First-principles data

formula & space group & system & method & result \\
\hline
Al2PSb & I-42d & (110) surface, 6.2 Å film & HSE12 & theoretical E_gap 0.86 eV \\
Y8RuCu2 & C2/m, No. 12 & (100) surface plane, 8.1 Å film & HISS & work function Φ 3.10 eV \\
BaCuAlSi2 & I-4m2, No. 119 & Sn_Si defect, 1 in 10 & r²SCAN & DOS near EF (about ±0.4 eV) 0.235 states/eV per atom \\
Ti2Mo3Si4 & P21/c & - & r²SCAN & volume 14.7 A^3/atom \\